DFT results

We ran GGA-PBEsol on the band of the Al-O stretch of OH bonded to Al (one mode per cell) at the reacting site after the step Al-O-H* + HfCl4 → Al-O-HfCl3* + HCl (earlier: AlMe3 monomer binds at O-H and loses Me as CH4, then H2O replaces the grafted group's Me with OH, releasing CH4 (twice)) on Q³ α-cristobalite SiO2(101) surface (4.9 SiOH nm⁻²) (cell area 1.6 nm²) (remark: the product may have lower forms) and found that its mean length of the stretching bonds is 1.733 Å.